First-principles data

A rhenium dopant on a silicon site in 4H-carborundum in P63mc, no. 186 (4H polytype, charge 0, spin 1/2, on the hexagonal site of Si, about Cs symmetry, nucleus: Si with 4 C at 1.88 to 1.90 Å, 3.12 Å from the atom with the most spin, mean of 2 alike) was studied in PBEsol on HSE06 geometries (remark: a mean over unlike nuclei or directions; the isotropic part lacks core polarization), where its isotropic HFCC of ²⁹Si equals -11.2 MHz and its anisotropic ²⁹Si hyperfine constant b (A∥ = a + 2b) equals -1.42 MHz.